Formula & Space group & Functional & Result \\
\hline
Cs$_{2}$TlSbBr$_{6}$ & Fm$\bar{3}$m & DFT-PBE & theoretical density 4.153 g/cm3; mean nearest-neighbor separation 3.136 Å; unit-cell parameter a 11.97 Å; ⟨d⟩ from the Sb site to its 6 NNs 2.819 Å \\
TaMnMoP$_{3}$ & R3 & DFT-PBE & theoretical density 8.202 g/cm3; mean nearest-neighbor separation 2.415 Å; unit-cell parameter a 5.586 Å; c-axis length 9.545 Å; ⟨d⟩ from the Mn site to its 6 NNs 2.423 Å \\